Simulation summary

| crystal | symmetry | system | theory | remark | M$_{tot}$ per cell [μB] | largest on-site spin moment [μB] |
|---|---|---|---|---|---|---|
| CdZnO2 | Cm | neutral Zn vacancy (site 3 of 4), 32-atom cell | BEEF-vdW | doubtful: the moment doesn't fit the electron count, so bands are partly filled on this k-mesh | 1.806 | 0.331 |
| Al$_6$As$_5$P | Cm, #8 | neutral Al$_\text{As}$ center (site 2 of 3), calculated in a cell of 36 atoms | PBEsol | doubtful | 0.331 | 0.026 |
| α-lithium oxide | - | Fe$_\text{Li}$ center, 1 out of 32 | TASK | - | 3 | 2.675 |
| CrO$_5$PZn | P$\bar{1}$, #2 | Au$_\text{Zn}$ center, 1 out of 4 | r²SCAN | - | 1 | 2.455 |